Computed values

low-density a-InGaZnO4 (ρ = 5.53 g/cm³), O atom (bonded to 1 In, 1 Ga and 2 Zn; 2.46 Å from the defect) at interstitial H (charge +1; as a hydroxyl; nearest metals Zn at 2.4 Å, Ga at 2.6 Å, Ga at 2.6 Å, In at 3.1 Å and Zn at 3.2 Å) | DFT-r2SCAN (remark: such values missed their lab check; a learned potential made the glass) | quadrupole coupling C_Q of ¹⁷O -3.34 MHz | field-gradient asymmetry η 0.82